First-principles data

1. MoCl₅ + CH₃CH₂OH → Mo(CH₃CH₂O)Cl₄ + HCl TS (protolysis, gas phase), doublet pathway: ωB97X-D3(BJ) r_H–Cl (forming bond) 1.46 Å, forming-bond H-Cl Mayer BO 0.63
2. pre-reactive complex in the gas-phase reaction of ReCl₅ with (CH₃)₃CNH₂ forming Re((CH₃)₃CNH)Cl₄ and HCl, triplet state: ωB97X-V H-Cl internuclear distance for the bond formed in going from reactants to products 2.63 Å, H-Cl MBO (bond formed on reaction) 0.00
3. the reactant complex of the gas-phase protolysis W(NH2)Cl5 + NH3 → W(NH2)2Cl4 + HCl, singlet: ωB97X-D3(BJ) H-Cl internuclear distance for the bond formed in going from reactants to products 2.26 Å, H-Cl MBO (bond formed on reaction) 0.06
4. BCl₃ + (CH₃)₃CNH₂ → BCl₂NHC(CH₃)₃ + HCl TS (protolysis, gas phase), on the singlet surface: ωB97X-D3(BJ) r_H–Cl (forming bond) 1.69 Å, forming-bond H-Cl Mayer BO 0.47